First-principles data

Cr on Al's site in wurtzite AlN (P63mc) (charge +1, 2 unpaired electrons) was studied in HSE06 (partly with r2SCAN force constants) + T-matrix (remark: not checked against measurements; the defect's scattering is probably a little low; a charged defect's resonance can depend on the cell's size; leaves out scattering by the defect's spin or reorientation), where its lowest resonant phonon-scattering frequency (sharp or broad, from the scattering phase shifts) equals 6.2 THz.